Calculated properties

crystal  space group  functional  E(VB) − E(VB−1) [eV]
Cs2NaGaP2  #72  r2SCAN+rVV10  0.03